DFT results

According to DFT-HSE06, the (010) surface of GaAlBAs3 in Cm (7.5 Å film) has a mean distance to the nearest neighbour of 2.189 Å, a distance between the film's outermost nuclei of 6.198 Å and a shortest distance between two atoms of 2.032 Å.
At the DFT-r2SCAN level, V_Ga× (next to 1 Ga, 2 S and 1 Se) in a sheet of ordered GaSe0.5S0.5 (32 atoms per supercell, pure elements as reference) shows a formation energy of 3.1 eV.